| Crystal | Case | Method | Remark | Result |
|---|---|---|---|---|
| Al2O3(0001) (α phase, clean surface) | I atom (bonded to Al of the surface) of reacted SiI4 (split into I3Si (on Al and O) and I (on Al)), adsorbed at an areal density of 0.73/nm² | PBEsol ΔSCF on r²SCAN+rVV10 geometries | not checked against measurements; other products may be lower | I 3d5/2 core-level shift with respect to Si-bound I in gaseous SiI4 -1.66 eV |
| MgO | substitutional boron on the magnesium site (BMg), most stable geometry for each charge state | DD-r²SCAN | not checked against measurements | charge-state -1 relaxation volume, Fermi level pinned to the valence band edge 10.7 Å³; relaxation volume in charge state -1 with the Fermi level at the conduction band minimum 0.3 Å³; lowest (most negative or least positive) strain derivative of the formation energy among defect orientations, (001) biaxial tension, charge state -1, Fermi level at the valence band maximum -278 meV/%; upper bound over defect orientations of the formation energy change per unit tensile biaxial strain in the (001) plane, charge -1, Fermi level at VBM -114 meV/%; dE_f/dε for uniaxial stress ∥ [110] (ε > 0 in tension, q = -1, E_F = E_VBM, min. over orientations) -130 meV/%; max ∂E_form/∂ε for [110] uniaxial stress, tension positive, maximum taken over orientations, charge state q = -1, ε_F = VBM -54 meV/% |